Computed values

crystal, space group, method, result
CaY2Ge2, No. 127, DFT-r2SCAN, elastic shear modulus 50.1 GPa; Young's modulus 120 GPa; Poisson ratio (ν) 0.20; crystal density 4.88 g/cm³; B 67.3 GPa; elastic anisotropy index Aᵁ 0.18
La5Ag5Zn2, No. 12, DFT-r2SCAN, volume per atom 26.4 Å^3/atom
CaYPd4Ge2, No. 187, DFT-r2SCAN, calcium 3d density of states at the Fermi energy per eV per calcium atom 0.27; yttrium 4d density of states at the Fermi energy per eV per yttrium atom 0.54; palladium 4d density of states at the Fermi energy per eV per palladium atom 0.23; germanium 4s density of states at the Fermi energy per eV per germanium atom 0.034; germanium 4p density of states at the Fermi energy per eV per germanium atom 0.71
MnRu3Al2, No. 65, DFT-r2SCAN, magnetization M 0.41 μB per atom